r²SCAN gives CaLa2Cu2O7 (space group No. 139) an electron occupation of the 2p subshell per oxygen atom of 5.0 and a barycentre of the filled part of the O 2p band referenced to the valence band edge Ev of -2.76 eV.
r²SCAN gives Ba2InTeO6 (space group No. 225) an electron occupation of the 5s subshell per tellurium atom of 1.1, a Te 5s-band center vs. EF (occupied states) of -10.26 eV, an electron occupation of the 5p subshell per tellurium atom of 1.4, a Te 5p-band center vs. EF (occupied states) of -7.70 eV, an electron occupation of the 2p subshell per oxygen atom of 5.0 and an O 2p-band center vs. EF (occupied states) of -4.58 eV.
r²SCAN gives ordered HfPtCuIn0.5Al0.5 (space group No. 115) an electron occupation of the 5d subshell per hafnium atom of 3.2, a Hf 5d-band center vs. EF (occupied states) of -3.02 eV, an electron occupation of the 5d subshell per platinum atom of 8.9, a Pt 5d-band center vs. EF (occupied states) of -4.14 eV, an electron occupation of the 3d subshell per copper atom of 9.7 and a Cu 3d-band center vs. EF (occupied states) of -3.33 eV.
r²SCAN predicts that Zr6TiIn5 (space group No. 10) has an electron occupation of the 4d subshell per zirconium atom of 3.1, a Zr 4d-band center vs. EF (occupied states) of -1.47 eV, an electron occupation of the 3d subshell per titanium atom of 2.8, a Ti 3d-band center vs. EF (occupied states) of -1.06 eV, an electron occupation of the 5s subshell per indium atom of 1.1 and an In 5s-band center vs. EF (occupied states) of -6.05 eV.
r²SCAN gives BiAlSbO6 (space group No. 163) an electron occupation of the 5s subshell per antimony atom of 0.7, a Sb 5s-band center vs. EF (occupied states) of -8.47 eV, an electron occupation of the 5p subshell per antimony atom of 1.1, a Sb 5p-band center vs. EF (occupied states) of -5.22 eV, an electron occupation of the 2p subshell per oxygen atom of 5.0 and an O 2p-band center vs. EF (occupied states) of -3.25 eV.
r2SCAN+U gives Ba3Ho2Cu2PtO10 (space group No. 12) an electron occupation of the 5d subshell per platinum atom of 7.7, a barycentre of the filled part of the Pt 5d band referenced to the valence band edge Ev of -3.70 eV, an electron occupation of the 2p subshell per oxygen atom of 5.1 and a barycentre of the filled part of the O 2p band referenced to the valence band edge Ev of -2.49 eV.
r2SCAN+rVV10 predicts that C15H10ClFO3S (space group P-1) has an electron occupation of the 2p subshell per carbon atom of 2.7, a barycentre of the filled part of the C 2p band referenced to the valence band edge Ev of -4.88 eV, an electron occupation of the 1s subshell per hydrogen atom of 0.7, a barycentre of the filled part of the H 1s band referenced to the valence band edge Ev of -5.69 eV, an electron occupation of the 2p subshell per oxygen atom of 4.6 and a barycentre of the filled part of the O 2p band referenced to the valence band edge Ev of -4.07 eV.
r2SCAN+rVV10 predicts that C8H17NSSi (space group No. 2) has an electron occupation of the 2p subshell per carbon atom of 3.2, a barycentre of the filled part of the C 2p band referenced to the valence band edge Ev of -4.78 eV, an electron occupation of the 3p subshell per sulfur atom of 4.4 and a barycentre of the filled part of the S 3p band referenced to the valence band edge Ev of -1.31 eV.
r²SCAN gives Cs2Ba2(CO3)3 (space group No. 199) an electron occupation of the 5p subshell per cesium atom of 5.9, a barycentre of the filled part of the Cs 5p band referenced to the valence band edge Ev of -7.21 eV, an electron occupation of the 5p subshell per barium atom of 5.9, a barycentre of the filled part of the Ba 5p band referenced to the valence band edge Ev of -10.56 eV, an electron occupation of the 2p subshell per carbon atom of 1.4 and a barycentre of the filled part of the C 2p band referenced to the valence band edge Ev of -5.59 eV.
r²SCAN gives TiFe2Pd8 (space group No. 12) an electron occupation of the 3d subshell per titanium atom of 2.6, a Ti 3d-band center vs. EF (occupied states) of -2.55 eV, an electron occupation of the 3d subshell per iron atom of 6.4, a Fe 3d-band center vs. EF (occupied states) of -3.87 eV, an electron occupation of the 4d subshell per palladium atom of 9.3 and a Pd 4d-band center vs. EF (occupied states) of -3.14 eV.
r²SCAN predicts that Ca3Ga2Sn4 (space group No. 12) has an electron occupation of the 5p subshell per tin atom of 3.2 and a Sn 5p-band center vs. EF (occupied states) of -2.66 eV.
r2SCAN+rVV10 predicts that TaNi2Se3 (space group No. 11) has an electron occupation of the 3d subshell per nickel atom of 8.8, a Ni 3d-band center vs. EF (occupied states) of -1.92 eV, an electron occupation of the 5d subshell per tantalum atom of 4.0, a Ta 5d-band center vs. EF (occupied states) of -3.39 eV, an electron occupation of the 4p subshell per selenium atom of 4.4 and a Se 4p-band center vs. EF (occupied states) of -3.94 eV.
r²SCAN gives Ti6In2Si (space group No. 189) an electron occupation of the 3p subshell per silicon atom of 3.2 and a Si 3p-band center vs. EF (occupied states) of -3.11 eV.
r²SCAN gives LiSr2ScB4O10 (space group P21/c) an electron occupation of the 3d subshell per scandium atom of 1.2, a barycentre of the filled part of the Sc 3d band referenced to the valence band edge Ev of -3.11 eV, an electron occupation of the 2p subshell per boron atom of 1.1, a barycentre of the filled part of the B 2p band referenced to the valence band edge Ev of -4.41 eV, an electron occupation of the 2p subshell per oxygen atom of 5.0 and a barycentre of the filled part of the O 2p band referenced to the valence band edge Ev of -2.61 eV.
r²SCAN predicts that Rb2KGa3F12 (space group No. 166) has an electron occupation of the 4p subshell per rubidium atom of 6.0, a barycentre of the filled part of the Rb 4p band referenced to the valence band edge Ev of -6.55 eV, an electron occupation of the 3p subshell per potassium atom of 6.0, a barycentre of the filled part of the K 3p band referenced to the valence band edge Ev of -8.76 eV, an electron occupation of the 4s subshell per gallium atom of 0.4 and a barycentre of the filled part of the Ga 4s band referenced to the valence band edge Ev of -4.97 eV.
r²SCAN gives Ga27As26N (space group No. 216) an electron occupation of the 4s subshell per gallium atom of 1.0, a barycentre of the filled part of the Ga 4s band referenced to the valence band edge Ev of -7.02 eV, an electron occupation of the 4p subshell per gallium atom of 1.7, a barycentre of the filled part of the Ga 4p band referenced to the valence band edge Ev of -4.18 eV, an electron occupation of the 4s subshell per arsenic atom of 1.4 and a barycentre of the filled part of the As 4s band referenced to the valence band edge Ev of -11.01 eV.